Calculated properties

We ran MS1 on MnRh2Al3 [P4/mmm, No. 123] (ε_biax = +3% in the (110) plane, all other strains zero) and found that its calculated electronic band gap is 0.0 eV.
When Y3TiN4 [Cmmm] is calculated with PET-OMat-S (machine-learned potential), the G_VRH is 126.3 GPa, the E_Hill is 304.2 GPa, the Hill-averaged Poisson ratio is 0.205, the polycrystalline longitudinal elastic wave velocity vl is 7.655 km/s, the shear sound speed (polycrystalline) is 4.665 km/s and the Debye temperature from elastic wave velocities is 648.2 K.
When Ba2PtH4 [I4/mmm, No. 139] (cell parameters taken from Sr2PtH4) is calculated with PBEsol, the lowest zone-center optical phonon frequency (negative if imaginary) is 81.60 cm⁻¹.
We ran HSE06 on η-AuSn4 [Ccce, No. 68] (uniaxial strain ∥ [100]: +1.6%) (remark: without LO-TO splitting) and found that its maximum zone-center phonon frequency (no LO-TO splitting) is 140 cm⁻¹.
When Ca2Bi2O7 [P-1, No. 2] is calculated with PBEsol (remark: without LO-TO splitting), the maximum zone-center phonon frequency (no LO-TO splitting) is 661 cm⁻¹.
When InAlPSb [Pmm2, No. 25] (at 1 GPa) is calculated with HSE06, the calculated electronic band gap is 0.9 eV.
When CsWBr6 [R-3m, No. 166] ((0001) biaxial strain, ε = +3%) is calculated with LDA, the V/N is 30 Å³/atom.
We ran DD-RSH-CAM on RbGaF4 [P4/mmm] and found that its calculated minimum direct band gap is 12.61 eV.
We ran rMS-RPBEl on ZnSiN2 [R-3m, No. 166] (uniaxial strain ∥ [11-20]: -0.5%) and found that its E_strain is 0.318 meV atom⁻¹ and its σ (uniaxial, tension positive) is -2.156 GPa.
When Mg4GaNbO8 [F-43m, No. 216] is calculated with r2SCAN, the lowest zone-center optical phonon frequency (negative if imaginary) is 157.9 cm⁻¹, the orientation-averaged phonon thermal conductivity at 300 K is 16.26 W m⁻¹ K⁻¹ and the isotropic average of the lattice thermal conductivity tensor at 300 K in the absence of isotopic disorder is 16.43 W m⁻¹ K⁻¹.
When CaZn3SeTe3 [R3m, No. 160] (ε_biax = +1.6% in the (0001) plane, all other strains zero) is calculated with HSEsol, the calculated electronic band gap is 2.0 eV.
We ran r2SCAN on Y2PdCuAl4 [Amm2, No. 38] and found that its V/N is 19 Å³/atom.
We ran PBEsol on Cr2CuRuNi2Ga2 [C222, No. 21] (remark: not the ground state) and found that its density is 8.953 g/cm³, its average nearest-neighbour interatomic distance is 2.507 angstrom, its cell parameter a is 5.332 angstrom, its b is 6.822 angstrom, its unit-cell parameter c is 5.359 angstrom and its ⟨dNN⟩ (Cr site, 12-fold coordination) is 2.589 angstrom.
When rock salt AlP [Fm-3m, No. 225] is calculated with PBEsol, the maximum phonon frequency at Γ (simulation cell) is 315.4 cm⁻¹.
When CaZnBr2 [R-3m, No. 166] (cell parameters taken from CaHgBr2) is calculated with WC, the calculated minimum direct band gap is 2.009 eV.
We ran WC on InGeSb2 [R-3m, No. 166] and found that its calculated electronic band gap is 0.0 eV.
When Hf3Pd2Zn [P4mm, No. 99] is calculated with r2SCAN, the density is 12.56 g/cm³, the average nearest-neighbour interatomic distance is 2.796 angstrom, the cell parameter a is 3.271 angstrom, the unit-cell parameter c is 10.06 angstrom and the average distance from the Hf site to its first coordination shell is 3.072 angstrom.
We ran RPA@r2SCAN on YAgSe2 [P-3m1] and found that its formation energy from the elements is -1.4 eV per atom.
We ran HSE03 on Nb5Pd [Cmmm] and found that its V/N is 17 Å³/atom.
When Hg2BC2 [I4/mmm, No. 139] is calculated with MS-B86bl, the electronic DOS in a window of about ±0.2 eV centered on the Fermi energy is 0.252 states/eV per atom.
We ran HSE06 on YPO2S [P3m1] and found that its density is 3.839 g/cm³, its average nearest-neighbour interatomic distance is 2.063 angstrom, its cell parameter a is 3.748 angstrom, its unit-cell parameter c is 6.539 angstrom and its ⟨dNN⟩ (P site, 4-fold coordination) is 2.025 angstrom.
We ran r2SCAN on Sc3Co6CdIn2 [C2/m] and found that its In–neighbour distance averaged over the 14 closest atoms is 2.843 angstrom and its Cd–neighbour distance averaged over the 14 closest atoms is 2.842 angstrom.
When Al7N2P4As [R3m, No. 160] (cell parameters taken from Ga7N2P4As) is calculated with r2SCAN, the average nearest-neighbour interatomic distance is 2.182 angstrom and the average distance from the Al site to its first coordination shell is 2.261 angstrom.
When Mg3Hg3S4Se2 [P3m1, No. 156] (cell parameters taken from Cd3Hg3S4Se2) is calculated with HSE06, the calculated electronic band gap is 0.8 eV.